Simulation summary

compound & symmetry & system & method & remark & result \\
\hline
α-aluminum oxide & R$\bar{3}$c & O$_{\mathrm{i}}$–La$_{\mathrm{Al}}$, charge -1, spin 1/2, about C1 symmetry, nucleus: Al with 7 O at 1.84 to 2.12 Å, 1.85 Å from the atom with the most spin & PBEsol on HSE06 geometries & this charge is never the stable one & quadrupole coupling eQVzz/h of ²⁷Al 3.18 MHz; net spin on the atom (in its Voronoi cell) -0.003 electrons \\
2H-aluminum nitride & - & Ti$_{\mathrm{Al}}$–Li$_{\mathrm{Al}}$, charge -2, spin 1/2, about Cs symmetry, nucleus: Al with 4 N at 1.83 to 1.90 Å, 2.95 Å from the atom with the most spin, mean of 2 alike & hybrid DFT (HSE06) & - & quadrupole coupling eQVzz/h of ²⁷Al -6.06 MHz; field-gradient asymmetry η 0.24; net spin on the atom (in its Voronoi cell) 0.005 electrons; net s spin on the atom (in its PAW sphere) 0.001 electrons; net p spin on the atom (in its PAW sphere) 0.001 electrons; net d spin on the atom (in its PAW sphere) 0.001 electrons \\